First-principles data

- Ta (tantalum) (Im-3m, No. 229), Ti_Ta at the 71° mixed 1/2⟨111⟩ dislocation, Burgers vector 1/2⟨111⟩, line along ⟨111⟩, glide plane (110), one defect per 8.5 Å of line: PBEsol dNN(Ti) at the dislocation core 2.55 Å, Löwdin atomic charge of Ti at the dislocation core 0.32 e, core-centre distance of the minimum-energy site 1.3 Å, Voronoi excess volume of its most favourable core site before segregation -4.4 %